{"compound": "iridium dioxide (IrO2)", "space_group": "P4_2/mnm", "system": "Rh impurity, chemical-potential range limited by precipitation of the pure elements or by vacancies forming spontaneously, without other compounds as competing phases", "method": "RPBE on r2SCAN geometries", "remark": "the same calculation in r2SCAN missed its lab check", "Ir-rich equilibrium activation enthalpy of diffusion via V_Ir, with its most stable site as the zero of energy [eV]": 6.10, "equilibrium E_a for Ir-vacancy-assisted diffusion from the ground-state site, O-rich [eV]": 4.28}
{"compound": "IrSi", "space_group": "Pnma", "system": "dissolved Ni, rich limits set by the pure elements or spontaneous vacancies, ignoring other compounds", "method": "PBEsol on r2SCAN geometries", "remark": "the same calculation in r2SCAN missed its lab check; this route is in doubt", "Ir-rich equilibrium activation enthalpy of diffusion via V_Ir, with its most stable site as the zero of energy [eV]": 4.83, "equilibrium E_a for Si-vacancy-assisted diffusion from the ground-state site, Ir-rich [eV]": 3.88, "equilibrium E_a for Ir-vacancy-assisted diffusion from the ground-state site, Si-rich [eV]": 3.38, "Si-rich equilibrium activation enthalpy of diffusion via V_Si, with its most stable site as the zero of energy [eV]": 8.25}